Computed values

Crystal & Symmetry & System & Theory & V/N [Å³/atom] \\
\hline
Sr2Ni2Ru2Si3Ge & C2 & -0.75% biaxial strain in the (001) plane & PET-OMat-S (machine-learned potential) & 17.7 \\
Al2GeS & I-42d & -0.5% biaxial strain in the (110) plane & HSE06 hybrid DFT & 21.8 \\